compound	symmetry	system	method	remark	result
Pd2Si	P-62m	potassium substitutional on palladium, lowest-energy inequivalent site, rich limits bounded by the elemental phases or spontaneous vacancy formation, competing compounds not considered	PBEsol on r2SCAN geometries	not checked against measurements	dissolution energy of K from bulk K (Pd-rich) 2.97 eV; dissolution energy of K from bulk K (Si-rich) 1.82 eV
Si at the interface of a Σ13 (510)[001] symmetric tilt bicrystal of fcc Cu	-	segregant areal density 1.02 nm^-2	PBEsol	the same calculation in r2SCAN missed its lab check	strongest-binding-site segregation energy, relative to the most stable site in bulk Cu (negative if bound) -0.33 eV
the reactant complex of the gas-phase ligand exchange SnCl2 + AlH(CH3)2 → SnHCl + Al(CH3)2Cl	-	singlet	ωB97X-D3(BJ)	-	Sn–Cl distance (bond broken in the reaction) 2.60 Å; Mayer bond order of the Sn–Cl bond broken in the reaction 0.50; Al–H distance (bond broken in the reaction) 1.59 Å; Mayer bond order of the Al–H bond broken in the reaction 0.96; r(Sn–H) for the bond made in the reaction 3.21 Å; tin-hydrogen bond order from Mayer analysis for the bond that the reaction forms 0.00
O*-assisted transformation of adsorbed Pt(acac) into Pt(CH3C(O)CHC(CH2)O)* on Pt(111), with OH* as co-product	-	acac: acetylacetonate	harmonic transition-state theory on r2SCAN+rVV10//rev-vdW-DF2	the same calculation in rev-vdW-DF2 missed its lab check on barriers; the barrier may be too low, as DFT didn't follow the whole path	log10 of the forward rate constant in s⁻¹ at 200 °C, per site at unit coverages 2.1; log10 of the forward rate constant in s⁻¹ at 300 °C, per site at unit coverages 3.6; log10 of the forward rate constant in s⁻¹ at 400 °C, per site at unit coverages 4.8; log10 of the reverse rate constant in s⁻¹ at 300 °C, per site at unit coverages 1.6
a 6-atom Ta cluster on bare TaC(100)	-	lowest form found, unreacted with the surface	r2SCAN+rVV10	this method missed its lab check; the intact adatom is only metastable; a larger cell may hold a lower, longer shape; the program warned about an electronic state	cluster binding energy per atom vs. separated adatoms on the surface (positive = bound) 1.86 eV; binding energy of one atom to the rest of the adsorbed cluster, relative to an isolated adatom (positive if bound) 2.77 eV
α-cristobalite SiO2(101) with 4.9 single silanols per nm²	-	band of the torsion of OH bonded to Hf (one mode per cell) at the reacting site before the step Hf-O-H* + Ti(OMe)4 → Hf-O-Ti(OMe)3* + MeOH (earlier: HfCl4 binds at O-H and loses Cl as HCl, then H2O replaces the grafted group's Cl with OH, releasing HCl (three times)), 1.6 nm² cell	PBEsol	not checked against measurements; less sure, as it couples to atoms that were held; rough, from few k-points	per-cell infrared absorption intensity summed over x and y in the surface plane 9.2 km/mol
α-Al2O3	-	tellurium substitutional on oxygen, M_tot = 1 μ_B at q = +3, M_tot = 0 μ_B at q = +2, metastable state at q = +2	r²SCAN	one charge is never the lowest (negative U); such values missed their lab check	reorganization energy in charge state +3, from the optimized geometry of charge state +2 1.45 eV; Huang-Rhys parameter for charge state +3, from the relaxed geometry of charge state +2 35; effective phonon energy ħΩ in charge state +3, along the +3/+2 configuration coordinate 33 meV; reorganization energy in charge state +2, from the optimized geometry of charge state +3 1.48 eV; Huang-Rhys parameter for charge state +2, from the relaxed geometry of charge state +3 40; effective phonon energy ħΩ in charge state +2, along the +3/+2 configuration coordinate 30 meV
amorphous Ga-Zn oxide (Ga:Zn = 1:2)	-	Zn atom (bonded to 4 O; 3.56 Å from the defect) at an O vacancy holding two H (charge +2; as one H on metal and a hydroxyl; the missing O was bonded to 2 Ga and 1 Zn; nearest metals Ga at 1.9 Å, Ga at 1.9 Å, Ga at 2.9 Å, Zn at 3.0 Å and Zn at 3.3 Å)	r²SCAN	not checked against measurements; a learned potential made the glass; without the cell's charged background, about 0.2 eV higher per unit of positive charge; with the core hole its sign may differ	ΔE_B(Zn 1s, initial state) with respect to the pristine-film Zn average 0.18 eV; initial-state ΔBE(Zn 1s) vs. the same atom without the defect 0.17 eV
wet-etch step in which water, helped by H3PO4, breaks the Si-Si bond of SiHF-Si on an edge of a ten-atom silicon cluster terminated by H (cluster model of the (100) Si face)	-	associative alternative to the lowest reaction path identified, at 1 M etchant with 3 more explicit waters	ωB97M-V/SMD//B3LYP-D4	this method missed its lab check	ΔG‡ at 25 °C (maximum rise in G from the reactants or any prior minimum) 101.6 kJ mol⁻¹
rhombohedral perovskite LaAlO3	-	hafnium substitutional on aluminum adjacent to a nitrogen substitutional on oxygen, charge +2, atom: O with 1 N at 1.55 Å, 1 Al at 1.87 Å and 4 La at 2.47 to 3.22 Å, 1.5 Å from the defect	PBEsol ΔSCF on r2SCAN geometries	such values missed their lab check; less sure, as charge may have moved towards the hole	binding-energy shift of the O 1s photoemission peak from its position in the defect-free material 2.37 eV
Si2N2O in the amorphous state	-	reaction Si-N + CH3OH → Si-OCH3 + H-N of one molecule with one Si-N bond, at the bond with the lowest TS energy found	r2SCAN+rVV10	barely checked against measurements; a learned potential made the glass; probably about 0.2 eV too low, to judge by coupled cluster on molecules; the attacked bond doesn't fully break; includes the molecule's move from another atom, where it may react more easily	activation energy relative to the molecule's lowest-energy state next to the bond 1.05 eV
GaAlSb2	P-4m2	Hf on Al's site, an ordered alloy, with the pure elements as reservoirs	r2SCAN+rVV10 with HSE06 band edges	not checked against measurements	defect formation energy at mid-gap 1.37 eV; defect charge state q (E_F at midgap) 1 e
WSi2	I4/mmm	W vacancy	r2SCAN + transition-state theory with r2SCAN vibrations	this method missed its lab check on diffusion in compounds; uses lower magnetic states in which it wasn't relaxed	log10 of the defect diffusion coefficient along the c axis in cm²/s at 300 °C -67.3
a-In–Ga–Zn–O with cation ratio In:Ga:Zn = 2:1:3	-	In atom (bonded to 5 O at 2.03 to 2.23 Å), non-defective cell, melt-quench realization 6	LAK on r2SCAN geometries	such values missed their lab check, which had only other elements; a learned potential made the glass	¹¹⁵In nuclear quadrupole coupling constant (C_Q) -165 MHz
β-Si3N4(0001) surface with 6.0 NH2/nm² and 6.0 NH/nm²	-	reaction N-H* + VCl4 → N-VCl3* + HCl (first ligand exchange), A = 1.50 nm² per surface cell	HSE06-D3(BJ)//r2SCAN+rVV10 with a CCSD(T) cluster correction	not checked against measurements; other bonds change too	energy of desorption of the gaseous product 0.71 eV
bond-breaking step RuOF4* → RuF4* + O* on aluminum-precovered ruthenium (0001), 13.8 Al nm⁻²	-	in-plane cell area 1.02 nm²	harmonic transition-state theory on rev-vdW-DF2	this method missed its lab check on clean surfaces' barriers; no saddle, as the path falls straight to the products; may be too fast, as any rise to the separated fragments isn't counted; further bonds break past the saddle	log10 of the reactive sticking coefficient at 300 °C 0.0
ZnTe	-	nitrogen substitutional on tellurium adjacent to a vacant tellurium site, most favourable atomic arrangement for each defect charge	DD-r2SCAN	not checked against measurements	lowest eigenvalue of the elastic dipole tensor in charge state +1, with the Fermi level at the VBM (positive for lattice expansion) -9.0 eV; intermediate principal component of the defect elastic dipole in charge state +1, Fermi energy at the valence-band maximum, positive for a defect that expands the host -8.3 eV; most positive principal value of the elastic dipole tensor for charge state +1, Fermi level pinned at the VBM (positive for an expansive defect) -4.0 eV
a Ga dangling bond (backed by two As and one O) with Si in place of the Ga near the interface of Al2O3 on Ga-terminated GaAs(001)	-	0.7 Å into the GaAs from interface 1, the upper cation-terminated (001) face of GaAs against Al2O3	TASK	one site in one model; the same calculation in HSE06 missed its lab check	Fermi level position above the GaAs VBM where the stable charge state changes between +1 and 0 0.56 eV
gaseous Co(acac)(C4H6)	-	name: (acetylacetonato)(butadiene)cobalt	ωB97M-V//ωB97X-D3(BJ)	spin-contaminated; a ground state's spin is unsure	change in cation energy upon geometry optimization from the neutral structure -0.61 eV
vacuum-separated ZrO2 (010) slab containing 6 cation layers and constructed from the monoclinic structure (space group P21/c)	-	both surfaces substituted, each with 1 × (3 O → 2 N) per 27 Å²	one-shot HSE06 on r2SCAN+rVV10 orbitals and geometries	not checked against measurements; the k-mesh can miss a band edge	E_ea relative to the bulk conduction-band edge (mean of both sides) 1.55 eV
CoTi	Pm-3m	carbon hopping between interstitial positions, at the energy maximum along the 3D migration pathway, 3 Co and 4 Ti around C, host Co pushed off regular sites	r²SCAN	run without spin, though r2SCAN and PBEsol would make the crystal ferromagnetic; rough, from a coarse k-mesh	Ω_rel 12.8 Å3
Ni2Si	Pnma	beryllium substitutional on nickel, lowest-energy inequivalent site, rich limits bounded by the elemental phases or spontaneous vacancy formation, competing compounds not considered	optB86b-vdW on r2SCAN geometries	not checked against measurements	dissolution energy of Be from bulk Be (Ni-rich) 0.84 eV; dissolution energy of Be from bulk Be (Si-rich) 0.04 eV
amorphous indium-gallium oxide (2:1 In:Ga)	-	O atom (bonded to 2 In and 2 Ga; 3.89 Å from the defect) at an O vacancy (charge +2; the missing O was bonded to 3 In and 1 Ga; nearest metals In at 2.3 Å, Ga at 2.4 Å, In at 2.5 Å, In at 3.2 Å and Ga at 3.5 Å)	LAK on r2SCAN geometries	such values missed their lab check; a learned potential made the glass	¹⁷O C_Q 2.91 MHz
diamond (C)	-	substitutional oxygen adjacent to substitutional oxygen, charge -1, Cs but nearly C2h symmetry	HSE06 at r2SCAN's lattice	-	⟨d(O–C)⟩ (2 neighbors, defect O with the smaller minimum O–C distance) 1.367 Å; avg. O–C separation (2 C neighbours, O of the defect more distant from its closest C) 1.381 Å
Ruddlesden-Popper-type Sr4Zr3O10	-	film orientation: (001), biaxial strain: +2%, space group: P21/c, axes: ideal Ruddlesden-Popper cell with a ≤ b	PBEsol	the same calculation in r2SCAN+rVV10 missed its lab check; the Ruddlesden-Popper cell can't hold tilts that may lower it; r2SCAN+rVV10 missed a lab check of how strain shifts anatase's soft mode	a-axis soft-mode frequency 104 cm-1; soft phonon frequency for polarization along b 104 cm-1; soft-mode frequency along the c axis 127 cm-1; fraction of the a-axis ionic permittivity due to the soft mode 0.37; soft-mode fraction of the ionic dielectric constant along b 0.37; c-axis soft-mode contribution normalized to the c-axis ionic dielectric constant 0.13
BiSbTe3	P2/m	chlorine substitutional on tellurium, ordered alloy, 1e site, first shell of 2 Sb and 4 Bi atoms, mean neighbour distance 3.23 Å	DD-RSH-CAM	-	d_min(Cl–Bi), q = +1 3.20 Å; magnitude of the Cl displacement from its lattice site for defect charge +1 0.02 Å
pre-reactive complex for the protonolysis reaction Al(C2H5)3 + CH3SH → Al(C2H5)2(CH3S) + C2H6 in the gas phase	-	in the singlet electronic state	PBE0-D3(BJ)//ωB97X-D3(BJ)	not checked against measurements	enthalpy at 298 K with respect to the infinitely separated reactants -65.1 kJ mol⁻¹
HfO2(-111) (monoclinic, fluorinated surface, 18.3 F/nm²)	-	reaction Hf(acac)2* + 2 F* → Hf vacancy + HfF2(acac)2(g) at a top Hf atom (originally bonded to 6 F; already out on the surface, 6.3 Å from its lattice site), surface: rebuilt, cell area: 1.31 nm²	r2SCAN+rVV10	not checked against measurements; the surface has many rebuilt forms, and lower ones may exist; the surface is metastable, as it has a lower form	E_des of the etch product 3.85 eV
AlAs (space group F-43m) doped with C to 1.4×10²¹ cm⁻³ (6.25% substitution of As)	-	non-SOC calculation, ordered array of neutral impurities, host at its undoped r2SCAN lattice constants	r²SCAN	not checked against measurements	number of free holes per dopant atom 1
InAl3P4	P-43m	rhenium substitutional on indium, chemically ordered alloy, elemental reservoirs (Δμ_i = 0 for all species)	rev-vdW-DF2 with HSE06 band edges	not checked against measurements	defect formation energy at mid-gap 2.59 eV; defect charge state q (E_F at midgap) 0.00 e
InAs(110) at zero adsorbate coverage	-	etch step (*As)2(*AsH)InF → the surface without it + InF(g) (InF leaving; once the site has reacted with 1 HF), surface area of 1.57 nm² per cell	r2SCAN+rVV10	not checked against measurements	reaction energy to the separated products 2.54 eV; ΔE_des of the gaseous product 1.06 eV
added nitrogen atom in amorphous TiN	-	gas-phase N2 in equilibrium with the half-filled most stable site, ideal-gas approximation, mean over simulation cells	PBEsol on rescaled r2SCAN geometries	not checked against measurements; a most stable site has a host atom moved to another place, and a lower one may have been missed; a learned potential made the glass	base-10 logarithm of the gas pressure in bar at 25 °C -66.2; base-10 logarithm of the gas pressure in bar at 100 °C -51.1; base-10 logarithm of the gas pressure in bar at 400 °C -24.4